Cs2BaH4 (space group I4/mmm)
functional: PET-MAD-S 1.6+D3(BJ) (machine-learned potential)
cell volume per atom: 29.8 Å³/atom

ordered Sr0.75Ca0.25SbN (space group Cm, #8)
functional: PET-OMAD-S (machine-learned potential)
K_0: 49 GPa